{"compound": "isolated slab with 2 metal-atom layers built from bulk antipolar Pbca Hf0.5Zr0.5O2 in the (100) orientation", "system": "hkl relative to a 10.0 Å × 5.2 Å × 5.1 Å cell, alternating Hf and Zr cation planes, unpassivated", "method": "r2SCAN+rVV10", "remark": "not checked against measurements", "average bond length in cation layer 1 from the surface (averaged over both surfaces) [Å]": 2.068}
{"compound": "T-phase (P42/nmc) ZrO2 (100) film with 8 layers of metal ions and vacuum on both sides", "system": "indexed using lattice parameters 3.6, 3.6 and 5.2 Å, applied biaxial strain of +1.5%, nothing adsorbed", "method": "r2SCAN+rVV10", "remark": "not checked against measurements; it may have no barrier to the lower form; only metastable", "average bond length in cation layer 1 from the surface (averaged over both surfaces) [Å]": 2.112, "average bond length in cation layer 2 from the surface (averaged over both surfaces) [Å]": 2.146, "average bond length in cation layer 3 from the surface (averaged over both surfaces) [Å]": 2.174, "average bond length in cation layer 4 from the surface (averaged over both surfaces) [Å]": 2.152}
{"compound": "freestanding (110)-oriented HfO2 thin film 7 cation layers thick, cut from the ferroelectric orthorhombic Pca2_1 phase", "system": "polar axis along c, clean surfaces", "method": "r2SCAN+rVV10", "remark": "not checked against measurements", "mean cation–anion bond length in cation layer 1 (numbered from the higher-vacuum-level side) [Å]": 2.034, "mean cation–anion bond length in cation layer 2 (numbered from the higher-vacuum-level side) [Å]": 2.132, "mean cation–anion bond length in cation layer 3 (numbered from the higher-vacuum-level side) [Å]": 2.130, "mean cation–anion bond length in cation layer 4 (numbered from the higher-vacuum-level side) [Å]": 2.132, "mean cation–anion bond length in cation layer 5 (numbered from the higher-vacuum-level side) [Å]": 2.126, "mean cation–anion bond length in cation layer 6 (numbered from the higher-vacuum-level side) [Å]": 2.126}